Simulation summary

| formula | space group | case | theory | remark | result |
|---|---|---|---|---|---|
| GdV2O4 | I41/amd | La substituting for Gd, 1 in 4 | DFT-HSE06 | not the ground state | density of states within about 0.4 eV of the Fermi energy 0.129 states/eV per atom; spin polarisation of the electronic states near the Fermi level 100 %; total spin moment per cell 41 μB; highest spin magnetic moment among all atomic sites 6.930 μB |
| Heusler AlTiZr2 | - | tantalum dopant on a zirconium site, 1 of 16 replaced | DFT-r2SCAN | - | density of states within about 0.4 eV of the Fermi energy 0.738 states/eV per atom; spin polarisation of the electronic states near the Fermi level -10.94 %; highest spin magnetic moment among all atomic sites 1.775 μB |
| WNbSi2C4 | #156 | neutral missing tungsten atom, supercell of 32 atoms | DFT-PBEsol | - | density of states within about 0.4 eV of the Fermi energy 0.296 states/eV per atom |
| La2CdHgSi2 | C2 | - | DFT-PBEsol | - | density of states within about 0.4 eV of the Fermi energy 0.602 states/eV per atom |
| GaZnMg6 | #38 | indium dopant on a gallium site, 1 of 8 replaced | DFT-HSE06 | - | density of states within about 0.4 eV of the Fermi energy 0.339 states/eV per atom |
| Zn2Au2Ba3P4 | #164 | mercury dopant on a zinc site, 1 of 8 replaced | WC | - | density of states within about 0.4 eV of the Fermi energy 0.152 states/eV per atom |
| Ga3AuPd2Mg3 | #189 | neutral missing gallium atom, supercell of 27 atoms | DFT-PBEsol | - | density of states within about 0.4 eV of the Fermi energy 0.347 states/eV per atom |
| NbTi5O12 | C2/m | - | DFT-PBEsol | - | density of states within about 0.4 eV of the Fermi energy 0.433 states/eV per atom |